## C11b MoSi2(110) / 4 atomic planes of rock-salt TiN(001) / C11b MoSi2(110) junction, listed from the bottom up, matched at 6:12:6 surface cells, strained by up to 2.5%, each crystal's close-packed rows turned from the last one's by 3° then 3°
r2SCAN results
remark: this method missed its lab check; an idealized interface
work of adhesion at the upper TiN/MoSi<sub>2</sub> interface: 1.27 J/m²